Computed values

Formula & Symmetry & Method & Result \\
\hline
Ta$_{2}$AcRb$_{2}$O$_{7}$ & I4/mmm, tetragonal & DFT-r2SCAN & reflectance (450 nm) 7 %; reflectance (550 nm) 6 %; reflectance (633 nm) 5 %; reflectance (650 nm) 5 % \\
CrMg$_{30}$YO$_{32}$ & P4/mmm, tetragonal & r2SCAN+U & site moments (Cr) 3.82 μB \\